Simulation summary

LiScS2 (R-3m), -1% biaxial strain in the (0001) plane by DFT-PBE -> energy relative to the unstrained cell 1.738 meV/atom, mean in-plane stress, positive in tension -1.572 GPa